DFT results

Crystal & Symmetry & Case & Theory & Mean nitrogen binding energy at interstitial sites [eV] & Volume expansion upon N insertion [%] & ΔE vs. competing phases (N-filled host) [meV/atom] \\
\hline
monoclinic Ba2PaBi3 & C2/m & element: N & r2SCAN & 2.01 & 0.0 & 179 \\